r2SCAN on r2SCAN+rVV10 geometries gives a surface Ru atom (bonded to H and 9 Ru, and to Si of the adsorbate; 0.1 Å above the adsorbate-free surface's top heavy atom; one of 3 alike) beside the adsorbed product of the step SiH2* → SiH* + H* (earlier: SiH4 dissociates at its bond to H, then the fragment gives H to the face) on bare Ru(0001) (coverage 0.99 per nm²) (remark: one H had left the Si atom beforehand, which the equation doesn't show; the product may have lower forms) a net Bader charge of the ruthenium atom in the ground state of -0.20 e and a Bader charge of Ru with the core hole (hole charge included) of -0.46 e.

r2SCAN meta-GGA predicts that a ruthenium interstitial defect (Ru(i)) in monoclinic HfO2 (space group P2_1/c) (charge 0, atom: Ru with 4 O at 2.08 to 2.11 Å and 3 Hf at 2.46 to 2.84 Å, part of the defect) has a net Bader charge on Ru in the ground state of 0.25 e.

r2SCAN on r2SCAN+rVV10 geometries predicts that a surface Ru atom (bonded to H, 6 Al and 4 Ru; level with the adsorbate-free surface's top heavy atom) beside reacted (benzene)(1,3-cyclohexadiene)ruthenium (split into C12H13Ru (on Al and Ru) and H (on Ru)) on clean (110)-oriented RuAl surface (adsorption density 1.00 nm⁻²) (remark: other products may be lower) has a net Bader charge of the ruthenium atom in the ground state of -1.64 e and a Bader charge of Ru with the core hole (hole charge included) of -1.51 e.

r2SCAN+rVV10 predicts that one Ru atom on free-standing monolayer 1H-WS2 with O in place of one S of the upper face (where it lands from below) has a net Bader charge of Ru of 0.38 e, a Hirshfeld moment on Ru of 1.39 μB, a total spin magnetic moment of 2 μB, a shortest Ru–S distance d_min of 2.25 Å and a shortest Ru–W distance d_min of 2.71 Å.

r2SCAN+rVV10 gives Ru adatom on a free-standing 1H-WSe2 monolayer containing a single top-layer Se vacancy (adatom site after deposition from below) a net Bader charge of Ru of 0.20 e, a Hirshfeld moment on Ru of 1.42 μB, a total spin magnetic moment of 2 μB, a shortest Ru–Se distance d_min of 2.35 Å and a shortest Ru–W distance d_min of 2.70 Å.

r2SCAN meta-GGA gives interstitially incorporated Ru in amorphous Si3N4 (in the +2 charge state, mean over the most stable site of each cell) (remark: a learned potential made the glass; the guest binds to a flaw of the glass in some cells) a net Bader charge of Ru of 0.82 e and a total spin magnetic moment of 0.5 μB.

r2SCAN on r2SCAN+rVV10 geometries predicts that a Ru atom (in C7H9Ru; bonded to 5 C, and to 2 O of the surface) of the adsorbed product of the step O-H* + Ru(EtCp)(dmpd) → O-Ru(EtCp)* + Hdmpd (dmpd = 2,4-dimethylpentadienyl) on α-cristobalite SiO2 (101) with silanol number α_OH = 4.9 nm⁻² (single silanols) (adsorption density 0.61 nm⁻²) (remark: the product may have lower forms) has a net Bader charge of the ruthenium atom in the ground state of 0.79 e, a Bader charge of Ru with the core hole (hole charge included) of 0.66 e and an increase in the adsorbate's Bader electron population with the core hole (an overestimate of the charge transfer) of 0.24.

r2SCAN meta-GGA predicts that a ruthenium interstitial defect (Ru(i)) in 4H-SiC (space group P6_3mc) (4H polytype, charge +2, atom: Ru with 6 Si at 2.16 to 2.65 Å and 6 C at 2.19 to 2.22 Å, part of the defect) has a net Bader charge on Ru in the ground state of -0.02 e.

r2SCAN meta-GGA gives interstitially incorporated Ru in amorphous Ru37Ta37N26 (initial guess: largest voids, structure relaxed, mean across sites) (remark: a learned potential made the glass) a q_Bader(Ru) at the energy minimum of -0.19 e, a Ru Bader volume at the local minimum of 16.1 Å^3, a Ru magnetic moment at the energy minimum of 0.0 μB and an equilibrium distance between Ru and the closest atom of 2.14 Å.

r2SCAN meta-GGA gives an extra Ru atom in amorphous Si2N2O (charge 0, mean over cells) (remark: a learned potential made the glass; the guest binds to a flaw of the glass in some cells) a QTAIM charge of Ru at the start of migration of -0.09 e, a total spin moment at the initial state (IS) of the hop of 1.3 μB, a d_NN(Ru) in the initial state of migration of 2.02 Å and a distortion energy of the amorphous matrix in the initial state of migration of 2.68 eV.

r2SCAN meta-GGA gives vacancy-assisted ruthenium migration in Mo (space group Im-3m) (substitutional on the Mo site, paired with V_Mo) a QTAIM (Bader) net atomic charge of Ru at the saddle point of -0.89 e, a local magnetic moment on Ru in the transition state of 0.0 μB, a transition-state relaxation volume of -8.1 Å^3 and a d_min(Ru-Mo) at the TS of 2.65 Å.

r2SCAN meta-GGA predicts that tungsten-site ruthenium (RuW) in WSi2 (tungsten silicide) (space group I4/mmm) has a Ru Bader charge of -0.65 e, a Ru site moment, m(Ru) of 0.0 μB, an Ω_rel of -1.7 Å^3, a closest Ru-Si contact of 2.62 Å and a closest Ru-W contact of 3.18 Å.

r2SCAN meta-GGA predicts that interstitially incorporated Ru in amorphous Y2Si2O7 (charge: +2, configurational average over supercells) (remark: a learned potential made the glass) has a Bader charge on the ruthenium (Ru) atom at the migration transition state of 1.04 e, a total magnetic moment at the transition state of migration of 2 μB, a closest-atom distance from Ru in the transition-state configuration for migration of 1.99 Å and a deformation energy of the glass at the diffusion transition state of 3.65 eV.

r2SCAN meta-GGA gives niobium-site ruthenium (RuNb) in NbC (niobium carbide) (space group Fm-3m) a Ru Bader charge of 0.72 e, a Ru site moment, m(Ru) of 0.0 μB, an Ω_rel of -2.3 Å^3 and a closest Ru-C contact of 2.19 Å.

r2SCAN meta-GGA predicts that an extra Ru atom in amorphous W4N (relaxed from the largest voids, mean over sites) (remark: a learned potential made the glass) has a q_Bader(Ru) at the energy minimum of -0.41 e, a Ru Bader volume at the local minimum of 15.4 Å^3, a Ru magnetic moment at the energy minimum of 0.0 μB and an equilibrium distance between Ru and the closest atom of 2.06 Å.

r2SCAN meta-GGA predicts that amorphous Ta39Al14N47 with one Ta atom replaced by Ru (mean of the per-site values) (remark: a learned potential made the glass) has a net Bader charge of Ru of 0.16 e, a Bader atomic volume of Ru of 16.8 Å^3, a magnetic moment of the ruthenium atom, m(Ru) of 0.0 μB and a nearest-neighbor distance of Ru of 2.07 Å.